Relaxed structures from a DFT study of Hf on Y's site next to N on O's site in Y2O3 (Ia-3)

They can include metastable forms and reference structures, such as a clean host or a free molecule. Learned potentials proposed many of the starting structures, and made any amorphous part.

A periodic cell (HfNO95Y63, charge -1, net moment 1 μB), relaxed in DD-r2SCAN (26.7% exact exchange):
160
Lattice="0 -10.5661 -10.5661 10.5661 0 10.5661 -10.5661 -10.5661 0" pbc="T T T"
O -1.596 -11.831 -9.406
O -4.138 -14.262 -9.289
O -6.542 -16.991 -9.052
Y -2.657 -13.224 -7.929
Y -0.325 -10.557 -7.922
Y -7.829 -18.415 -7.839
Y -4.996 -15.919 -7.845
O -6.539 -14.587 -6.929
O -4.014 -11.72 -6.889
O 1.295 -9.391 -6.868
O -6.316 -19.716 -6.607
O -1.151 -12.169 -6.555
O -4.021 -17.49 -6.53
O -9.052 -17.108 -6.418
O -3.684 -14.591 -6.425
O -1.6 -9.308 -6.446
Y -5.287 -13.199 -5.636
Y -0.008 -7.927 -5.619
Y -2.63 -16.202 -5.286
Y -7.847 -15.566 -5.346
Y -2.639 -10.914 -5.289
Y 2.644 -10.235 -5.291
Y -5.339 -18.423 -4.996
Y 0.002 -13.208 -4.944
O -3.687 -19.845 -4.123
O -1.593 -14.579 -4.129
O 1.613 -11.838 -4.143
O -3.679 -9.3 -4.127
O -1.153 -17.45 -4.015
O -6.927 -17.112 -4.012
O -6.423 -14.251 -4.019
O -4.123 -12.16 -4.017
O 1.15 -8.976 -4.006
O -1.167 -6.89 -4.007
O -4.029 -16.992 -3.685
O -9.287 -14.704 -3.677
O 1.268 -14.694 -3.688
O -1.263 -11.725 -3.688
O 4.004 -9.399 -3.705
Y -2.654 -18.493 -2.654
Y 5.628 -10.549 -2.661
Y -5.636 -15.852 -2.626
Y -0.346 -15.85 -2.641
Y -7.928 -13.222 -2.65
Y -2.643 -13.213 -2.649
Y 2.65 -13.206 -2.646
Y -4.941 -10.569 -2.643
Y 0.338 -10.569 -2.637
Y -2.647 -7.925 -2.634
Y 2.636 -7.936 -2.62
Y -0.337 -5.283 -2.642
O -1.262 -19.971 -1.596
O 1.262 -17.007 -1.608
O -4.017 -14.679 -1.596
O -6.548 -11.718 -1.579
O 4.015 -11.714 -1.611
O -1.283 -9.424 -1.596
O 1.255 -6.45 -1.58
O -1.159 -14.245 -1.276
O -9.404 -12.163 -1.263
O 1.157 -12.175 -1.277
O -4.134 -8.975 -1.262
O 6.439 -8.96 -1.262
O -1.162 -3.689 -1.26
O -1.599 -17.115 -1.152
O 3.682 -14.575 -1.166
O -3.679 -11.838 -1.163
O 6.886 -11.829 -1.154
O 4.122 -6.889 -1.233
O -6.883 -14.572 -1.133
O 1.579 -9.309 -1.138
O -1.613 -6.558 -1.149
Y 0.01 -18.484 -0.328
Y -5.27 -13.198 -0.336
Y 5.288 -13.211 -0.336
Y -0.018 -7.932 -0.335
Y 2.636 -16.186 -0.007
Y -2.64 -15.503 0.005
Y -7.912 -10.876 0.018
Y 2.641 -10.912 -0.004
Y -2.667 -10.235 0.014
Y 7.927 -10.221 -0.001
Y 2.639 -5.635 0.005
Y -2.664 -4.953 0.021
Y -0.007 -13.209 0.343
Y -5.305 -7.935 0.343
Y -0.005 -2.64 0.337
Y 5.286 -7.924 0.354
O -1.596 -11.832 1.138
O 1.604 -4.012 1.148
O 1.598 -14.572 1.15
O -6.86 -9.317 1.221
O 3.679 -9.295 1.156
O -3.688 -6.589 1.172
O 6.886 -6.553 1.161
O 1.181 -17.445 1.284
O -4.143 -14.263 1.258
O 4.126 -12.152 1.259
O -6.357 -12.065 1.325
O -1.188 -8.981 1.264
O 9.414 -8.963 1.273
O 1.149 -6.891 1.274
O -1.272 -14.694 1.587
O 1.26 -11.707 1.587
O -4.121 -9.463 1.628
O 6.552 -9.412 1.604
O 4.013 -6.437 1.615
O -1.268 -4.129 1.604
O 1.28 -1.157 1.593
Y 0.331 -15.847 2.643
Y -2.68 -13.164 2.644
Y 2.63 -13.189 2.641
Y -0.351 -10.576 2.645
Y 4.936 -10.563 2.64
Y 2.642 -7.924 2.645
Y 7.923 -7.926 2.645
Y 0.345 -5.284 2.64
Y 5.631 -5.279 2.646
Y 2.644 -2.642 2.626
Hf -5.591 -10.619 2.681
Y -2.651 -7.955 2.66
N -4.096 -11.625 3.598
O 1.272 -9.41 3.677
O -1.247 -6.45 3.669
O 9.272 -6.439 3.679
O 4.014 -4.111 3.664
O 1.171 -14.252 4.009
O -1.145 -12.176 4.012
O 4.128 -8.955 4.017
O 6.433 -6.889 4.019
O 1.168 -3.666 4.004
O 3.663 -1.232 4.035
O 3.68 -11.803 4.125
O -1.571 -9.298 4.131
O 1.61 -6.543 4.126
O 6.88 -4.015 4.129
Y 0.005 -7.925 4.937
Y 5.297 -2.6 4.903
Y -2.677 -10.891 5.255
Y 2.64 -10.218 5.284
Y 7.92 -5.622 5.284
Y 2.652 -4.926 5.277
Y 0.011 -13.221 5.624
Y 5.283 -7.923 5.63
O 1.61 -11.834 6.442
O 3.679 -6.546 6.427
O 8.967 -4.022 6.442
O 4.12 -3.672 6.54
O 1.155 -8.965 6.552
O 6.433 -1.604 6.56
O -1.26 -11.734 6.891
O 4.016 -9.409 6.887
O 6.546 -6.441 6.887
Y 0.34 -10.573 7.924
Y 2.638 -7.918 7.918
Y 4.937 -5.274 7.917
Y 7.925 -2.637 7.919
O 6.548 -4.131 8.969
O 4.125 -6.892 9.271
O 1.615 -9.291 9.418

A periodic cell (HfNO95Y63, charge +1, net moment 1 μB), relaxed in r2SCAN:
160
Lattice="0 -10.6089 -10.6089 10.6089 0 10.6089 -10.6089 -10.6089 0" pbc="T T T"
O -1.61 -11.889 -9.448
O -4.152 -14.31 -9.334
O -6.583 -17.066 -8.995
Y -7.957 -18.567 -7.955
Y -4.963 -15.913 -7.958
Y -2.638 -13.277 -7.973
Y -0.348 -10.61 -7.953
N -4.107 -11.571 -7.033
O -6.578 -14.724 -6.916
O 1.272 -9.448 -6.912
O -6.464 -19.606 -6.577
O -4.146 -17.507 -6.574
O -1.177 -12.21 -6.574
O -9.005 -17.177 -6.464
O -3.702 -14.603 -6.453
O -1.6 -9.329 -6.452
Y -5.307 -13.264 -5.643
Y 0.004 -7.95 -5.645
Y -2.653 -16.255 -5.297
Y -7.957 -15.567 -5.311
Y -2.626 -10.919 -5.267
Y 2.653 -10.264 -5.303
Y -5.302 -18.566 -4.958
Y 0 -13.261 -4.955
O -3.697 -19.945 -4.135
O -6.91 -17.178 -4.145
O -1.607 -14.641 -4.143
O -6.446 -14.287 -4.053
O -4.138 -12.206 -4.058
O 1.611 -11.882 -4.139
O -3.688 -9.32 -4.123
O -1.165 -17.528 -4.026
O 1.159 -8.996 -4.025
O -1.161 -6.907 -4.03
O -4.029 -17.076 -3.688
O -9.327 -14.752 -3.706
O 1.275 -14.754 -3.69
O -1.265 -11.772 -3.676
O 4.03 -9.447 -3.691
Y -5.645 -15.915 -2.652
Y -7.955 -13.258 -2.653
Y -2.65 -13.267 -2.65
Y -4.958 -10.605 -2.65
Y 5.647 -10.611 -2.652
Y 2.651 -7.949 -2.658
Y -0.341 -5.3 -2.655
Y -2.655 -18.572 -2.643
Y -0.345 -15.919 -2.649
Y 2.653 -13.263 -2.648
Y 0.349 -10.606 -2.648
Y -2.651 -7.946 -2.641
O -1.284 -20.081 -1.594
O 1.271 -17.082 -1.607
O -4.029 -14.758 -1.608
O -6.578 -11.765 -1.615
O 4.031 -11.768 -1.587
O -1.269 -9.443 -1.605
O 1.277 -6.457 -1.607
O -1.163 -14.311 -1.27
O -9.447 -12.22 -1.288
O 1.163 -12.211 -1.267
O -4.148 -9 -1.27
O 4.15 -6.917 -1.267
O -1.16 -3.694 -1.279
O -1.609 -17.197 -1.155
O -6.912 -14.639 -1.172
O -3.697 -11.883 -1.167
O 6.915 -11.889 -1.162
O 6.46 -9.011 -1.242
O -1.605 -6.571 -1.156
O 3.702 -14.629 -1.14
O 1.624 -9.324 -1.144
Y -0.011 -18.575 -0.335
Y -5.302 -13.261 -0.346
Y 5.32 -13.252 -0.336
Y -0.004 -7.951 -0.344
Y 2.651 -16.263 -0.002
Y -2.654 -15.582 0.003
Y -7.955 -10.952 -0.001
Y 2.64 -10.946 -0.012
Y -2.653 -10.262 0.001
Y 7.938 -10.283 0.011
Y 2.649 -5.64 -0.004
Y -2.655 -4.961 -0.006
Y -0.007 -13.262 0.343
Y -5.305 -7.956 0.348
Y 5.288 -7.955 0.349
Y 0.004 -2.651 0.336
O 1.621 -14.631 1.161
O -1.605 -11.882 1.158
O 3.714 -9.37 1.218
O -6.916 -9.332 1.159
O -3.698 -6.575 1.162
O 6.905 -6.621 1.161
O 1.606 -4.029 1.157
O 1.149 -17.523 1.277
O -4.147 -14.32 1.271
O -6.464 -12.218 1.271
O 4.208 -12.091 1.329
O -1.158 -8.996 1.277
O 9.397 -9.008 1.283
O 1.164 -6.915 1.278
O -1.274 -14.757 1.606
O 1.287 -11.768 1.609
O -4.03 -9.447 1.611
O 4.023 -6.473 1.608
O -1.275 -4.148 1.603
O 1.27 -1.155 1.603
O 6.461 -9.548 1.693
Y 0.339 -15.916 2.649
Y 2.647 -13.266 2.638
Hf 4.874 -10.574 2.632
Y -2.656 -13.262 2.65
Y -5.65 -10.608 2.653
Y -0.346 -10.608 2.651
Y -2.654 -7.953 2.653
Y 7.935 -7.974 2.687
Y 2.63 -7.936 2.652
Y 0.343 -5.298 2.655
Y 5.644 -5.303 2.654
Y 2.651 -2.648 2.652
O -4.031 -11.77 3.695
O 1.285 -9.447 3.696
O -1.274 -6.457 3.702
O 9.319 -6.474 3.687
O 4.027 -4.147 3.694
O 4.203 -9.079 3.947
O 1.176 -14.285 4.017
O -1.16 -12.219 4.025
O 3.781 -11.802 4.047
O 6.449 -6.914 4.033
O 1.155 -3.695 4.032
O -1.606 -9.334 4.145
O 1.613 -6.582 4.147
O 6.91 -4.032 4.142
O 3.694 -1.274 4.145
Y -0.008 -7.955 4.963
Y 5.303 -2.651 4.959
Y -2.654 -10.953 5.302
Y 2.647 -10.259 5.306
Y 7.954 -5.646 5.306
Y 2.653 -4.957 5.308
Y -0.002 -13.26 5.641
Y 5.32 -7.966 5.647
O 1.636 -11.886 6.431
O 3.701 -6.591 6.45
O 9.004 -4.029 6.456
O 1.165 -9.007 6.572
O 4.143 -3.697 6.583
O 6.462 -1.606 6.579
O -1.266 -11.77 6.905
O 4.033 -9.452 6.883
O 6.572 -6.466 6.909
Y 7.959 -2.652 7.95
Y 0.342 -10.608 7.956
Y 2.651 -7.956 7.957
Y 4.959 -5.303 7.958
O 6.573 -4.135 9.002
O 4.142 -6.912 9.333
O 1.602 -9.336 9.447

A periodic cell (HfNO95Y63), relaxed in r2SCAN:
160
Lattice="0 -10.6089 -10.6089 10.6089 0 10.6089 -10.6089 -10.6089 0" pbc="T T T"
O -1.613 -11.886 -9.448
O -4.145 -14.315 -9.335
O -6.509 -17.11 -9.05
Y -7.931 -18.598 -8
Y -4.957 -15.915 -7.96
Y -2.65 -13.261 -7.954
Y -0.343 -10.611 -7.956
O -6.579 -14.768 -6.929
O -4.03 -11.766 -6.906
O 1.273 -9.45 -6.915
O -6.465 -19.611 -6.572
O -4.14 -17.515 -6.583
O -1.163 -12.217 -6.573
O -8.999 -17.186 -6.471
O -3.696 -14.638 -6.461
O -1.615 -9.332 -6.457
Y 0.007 -7.954 -5.653
Y -5.305 -13.261 -5.644
Y -2.65 -16.254 -5.298
Y -7.96 -15.577 -5.31
Y -2.657 -10.946 -5.293
Y 2.655 -10.262 -5.312
Y -5.306 -18.567 -4.963
Y 0.001 -13.26 -4.957
O -3.695 -19.94 -4.145
O -6.914 -17.191 -4.144
O -1.607 -14.637 -4.136
O 1.608 -11.882 -4.14
O -3.701 -9.329 -4.103
O -1.155 -17.519 -4.028
O -6.466 -14.311 -4.036
O -4.157 -12.207 -4.018
O 1.156 -9 -4.028
O -1.172 -6.919 -4.02
O -4.03 -17.071 -3.696
O -9.341 -14.763 -3.704
O 1.279 -14.754 -3.694
O -1.278 -11.766 -3.693
O 4.03 -9.45 -3.693
Y -2.653 -18.565 -2.65
Y -5.652 -15.914 -2.654
Y -7.966 -13.266 -2.653
Y 2.655 -13.263 -2.654
Y 0.339 -10.607 -2.652
Y 5.65 -10.608 -2.654
Y 2.652 -7.958 -2.653
Y -0.347 -5.303 -2.652
Y -0.335 -15.915 -2.648
Y -2.654 -13.254 -2.646
Y -4.974 -10.601 -2.622
Y -2.668 -7.933 -2.632
O -1.286 -20.061 -1.611
O 1.31 -17.076 -1.608
O -4.028 -14.75 -1.61
O -6.582 -11.788 -1.627
O 4.031 -11.775 -1.607
O -1.305 -9.448 -1.606
O 1.272 -6.465 -1.607
O -1.157 -14.302 -1.274
O -9.469 -12.234 -1.292
O 1.16 -12.219 -1.275
O 6.461 -8.999 -1.273
O 4.144 -6.916 -1.273
O -1.175 -3.704 -1.272
O -1.595 -17.186 -1.159
O 3.701 -14.66 -1.161
O -6.916 -14.647 -1.162
O -3.702 -11.858 -1.15
O 6.911 -11.885 -1.16
O 1.599 -9.338 -1.158
O -4.227 -8.922 -1.186
O -1.607 -6.578 -1.147
Y 0.005 -18.573 -0.343
Y -5.312 -13.265 -0.347
Y 5.305 -13.263 -0.346
Y 0.002 -7.956 -0.343
Y 2.664 -16.272 0.01
Y -2.649 -15.568 0
Y 2.652 -10.955 -0.001
Y -7.934 -10.932 -0.003
Y 7.955 -10.265 0
Y -2.663 -10.242 0.014
Y 2.651 -5.651 0
Y -2.666 -4.969 -0.005
Y 0.001 -13.26 0.346
Y 5.304 -7.956 0.346
Y 0 -2.65 0.339
Hf -5.36 -7.992 0.369
N -6.804 -9.255 1.035
O -3.783 -6.632 1.1
O 1.622 -14.645 1.153
O -1.615 -11.869 1.153
O 3.694 -9.336 1.16
O 6.915 -6.579 1.158
O 1.602 -4.034 1.158
O 1.167 -17.511 1.268
O -4.142 -14.308 1.27
O -6.468 -12.242 1.271
O 4.148 -12.218 1.273
O -1.164 -8.992 1.276
O 9.45 -8.999 1.275
O 1.158 -6.918 1.277
O -1.269 -14.75 1.605
O 1.274 -11.768 1.608
O 6.577 -9.45 1.611
O -4.049 -9.362 1.575
O 4.03 -6.464 1.61
O -1.286 -4.159 1.607
O 1.27 -1.159 1.606
Y -2.654 -13.258 2.648
Y -5.66 -10.58 2.608
Y -2.653 -7.939 2.647
Y 2.65 -2.646 2.648
Y 0.35 -15.919 2.652
Y 2.653 -13.262 2.652
Y -0.346 -10.605 2.651
Y 4.96 -10.61 2.654
Y 2.654 -7.957 2.654
Y 7.956 -7.957 2.654
Y 0.348 -5.301 2.653
Y 5.65 -5.302 2.652
O -4.022 -11.754 3.672
O 1.273 -9.45 3.697
O -1.275 -6.456 3.695
O 9.334 -6.462 3.696
O 4.029 -4.148 3.699
O 1.161 -14.302 4.025
O -1.156 -12.213 4.024
O 4.147 -9.001 4.035
O 6.459 -6.915 4.035
O 1.159 -3.7 4.037
O 3.697 -11.888 4.145
O -1.617 -9.324 4.135
O 1.613 -6.581 4.15
O 6.914 -4.026 4.142
O 3.693 -1.268 4.136
Y 5.3 -2.641 4.946
Y 0.003 -7.955 4.962
Y -2.659 -10.95 5.294
Y 2.651 -10.267 5.306
Y 7.956 -5.649 5.302
Y 2.657 -4.964 5.312
Y -0.003 -13.263 5.643
Y 5.302 -7.957 5.659
O 1.604 -11.886 6.455
O 3.696 -6.586 6.503
O 8.998 -4.032 6.462
O 1.172 -8.994 6.581
O 4.157 -3.701 6.581
O 6.459 -1.604 6.57
O -1.284 -11.771 6.902
O 4.032 -9.458 6.915
O 6.576 -6.457 6.914
Y 0.336 -10.616 7.953
Y 2.666 -7.993 7.987
Y 4.967 -5.31 7.969
Y 7.954 -2.651 7.95
O 6.578 -4.144 8.998
O 1.568 -9.352 9.425
O 4.238 -6.977 9.412

A periodic cell (HfNO95Y63, charge -1, net moment 1 μB), relaxed in r2SCAN:
160
Lattice="0 -10.6089 -10.6089 10.6089 0 10.6089 -10.6089 -10.6089 0" pbc="T T T"
O -1.602 -11.88 -9.446
O -4.157 -14.318 -9.325
O -6.57 -17.057 -9.086
Y -2.667 -13.277 -7.962
Y -0.324 -10.6 -7.954
Y -7.861 -18.493 -7.874
Y -5.014 -15.982 -7.88
O -6.567 -14.653 -6.955
O -4.028 -11.766 -6.917
O 1.301 -9.433 -6.894
O -6.337 -19.797 -6.637
O -4.045 -17.558 -6.559
O -1.154 -12.218 -6.584
O -3.698 -14.648 -6.451
O -1.607 -9.343 -6.47
O -9.086 -17.179 -6.443
Y -5.308 -13.253 -5.658
Y -0.008 -7.959 -5.641
Y -7.882 -15.627 -5.367
Y -2.642 -16.266 -5.307
Y -2.65 -10.957 -5.31
Y 2.654 -10.278 -5.312
Y -5.36 -18.501 -5.014
Y 0.002 -13.261 -4.965
O 1.62 -11.888 -4.162
O -3.702 -19.924 -4.142
O -1.6 -14.636 -4.148
O -3.694 -9.336 -4.146
O -1.157 -17.521 -4.03
O -6.954 -17.183 -4.035
O -6.448 -14.308 -4.033
O -4.142 -12.209 -4.031
O 1.153 -9.012 -4.019
O -1.17 -6.918 -4.021
O -4.044 -17.06 -3.7
O -9.323 -14.766 -3.692
O 1.275 -14.756 -3.703
O -1.27 -11.771 -3.703
O 4.019 -9.439 -3.72
Y -2.665 -18.568 -2.664
Y -0.346 -15.914 -2.652
Y -7.96 -13.275 -2.66
Y -2.654 -13.267 -2.66
Y 2.661 -13.26 -2.656
Y -4.962 -10.612 -2.654
Y 5.65 -10.592 -2.671
Y -0.338 -5.304 -2.653
Y -5.658 -15.915 -2.638
Y 0.338 -10.612 -2.648
Y -2.657 -7.957 -2.644
Y 2.646 -7.967 -2.632
O -1.269 -20.054 -1.603
O 1.269 -17.074 -1.615
O -4.032 -14.74 -1.603
O -6.577 -11.763 -1.585
O 4.03 -11.759 -1.617
O -1.29 -9.465 -1.602
O 1.262 -6.474 -1.588
O -1.162 -14.303 -1.283
O -9.444 -12.212 -1.271
O 1.159 -12.224 -1.284
O -4.152 -9.011 -1.269
O 6.463 -8.996 -1.269
O -1.164 -3.703 -1.268
O -1.606 -17.186 -1.155
O 3.697 -14.632 -1.168
O -3.693 -11.888 -1.166
O 6.914 -11.879 -1.157
O 4.141 -6.917 -1.242
O -1.619 -6.586 -1.152
O -6.911 -14.629 -1.136
O 1.586 -9.344 -1.141
Y 0.01 -18.559 -0.328
Y -5.291 -13.251 -0.336
Y 5.31 -13.264 -0.337
Y -0.018 -7.964 -0.335
Y 2.646 -16.251 -0.007
Y -2.651 -15.567 0.005
Y 2.651 -10.955 -0.004
Y -7.943 -10.918 0.019
Y -2.678 -10.277 0.015
Y 7.96 -10.263 -0.001
Y 2.649 -5.657 0.004
Y -2.674 -4.974 0.02
Y -0.007 -13.263 0.343
Y -5.327 -7.968 0.344
Y -0.004 -2.65 0.338
Y 5.307 -7.956 0.354
O -1.604 -11.882 1.141
O 1.606 -14.629 1.154
O -6.887 -9.351 1.219
O 3.694 -9.331 1.159
O -3.702 -6.617 1.175
O 6.914 -6.582 1.164
O 1.61 -4.027 1.151
O 1.183 -17.514 1.29
O -4.162 -14.321 1.266
O 4.145 -12.202 1.267
O -6.378 -12.114 1.334
O -1.191 -9.017 1.272
O 9.454 -8.999 1.28
O 1.151 -6.918 1.28
O -1.279 -14.756 1.593
O 1.267 -11.752 1.594
O -4.134 -9.505 1.637
O 6.58 -9.453 1.61
O 4.027 -6.461 1.622
O -1.275 -4.147 1.61
O 1.288 -1.159 1.601
Y 2.655 -2.653 2.637
Y 0.331 -15.911 2.653
Y -2.691 -13.216 2.655
Y 2.641 -13.243 2.651
Hf -5.61 -10.664 2.693
Y -0.352 -10.618 2.656
Y 4.957 -10.606 2.651
Y -2.663 -7.987 2.671
Y 2.652 -7.957 2.655
Y 7.956 -7.958 2.656
Y 0.345 -5.306 2.651
Y 5.653 -5.301 2.656
N -4.11 -11.673 3.614
O 1.278 -9.45 3.692
O -1.256 -6.474 3.684
O 9.308 -6.463 3.694
O 4.029 -4.13 3.679
O 1.173 -14.309 4.024
O -1.149 -12.225 4.026
O 4.146 -8.991 4.031
O 6.457 -6.917 4.034
O 1.171 -3.681 4.018
O 3.695 -11.854 4.144
O -1.579 -9.333 4.15
O 1.616 -6.571 4.144
O 6.908 -4.028 4.148
O 3.679 -1.24 4.056
Y 5.319 -2.611 4.924
Y 0.004 -7.957 4.957
Y -2.688 -10.934 5.277
Y 2.65 -10.26 5.305
Y 7.952 -5.645 5.306
Y 2.663 -4.947 5.298
Y 0.01 -13.274 5.646
Y 5.305 -7.955 5.652
O 1.617 -11.884 6.466
O 3.694 -6.575 6.451
O 9.003 -4.037 6.465
O 1.157 -9.001 6.581
O 4.139 -3.688 6.569
O 6.457 -1.611 6.588
O -1.267 -11.78 6.919
O 4.03 -9.45 6.914
O 6.574 -6.466 6.916
Y 2.649 -7.95 7.95
Y 4.957 -5.296 7.949
Y 0.341 -10.615 7.956
Y 7.958 -2.648 7.951
O 6.577 -4.15 9.005
O 4.144 -6.919 9.307
O 1.622 -9.326 9.458
